DFT results

GGA-PBE predicts that a neutral Al vacancy (V_Al) (site 1 of 4) in ZnAl₆SiN₈ [Pm] (32-atom cell) has a mean outward relaxation of the nearest neighbours around the defect of 0.220 angstrom and a maximum host-atom displacement of 0.259 angstrom. PET-OMat-S (machine-learned potential) predicts that Fe₂CoPd(110) surface [P4/mmm] (3.8 Å film) has a surface energy per unit area of 1.97 J/m^2. GGA-PBEsol predicts that Th2CoN3 [Immm] has an a of 3.526 angstrom, a lattice parameter b of 3.750 angstrom, a cell parameter along the c axis of 12.41 angstrom, a density ρ of 11.43 g/cm3, a mean nearest-neighbour (NN) spacing of 2.106 angstrom and a smallest interatomic separation of 1.875 angstrom. GGA-PBEsol gives TiGeO₄ [Pmn2₁] an a of 2.910 angstrom, a lattice parameter b of 9.044 angstrom, a cell parameter along the c axis of 4.516 angstrom, a density ρ of 5.155 g/cm3, a mean nearest-neighbour (NN) spacing of 1.904 angstrom and a smallest interatomic separation of 1.899 angstrom.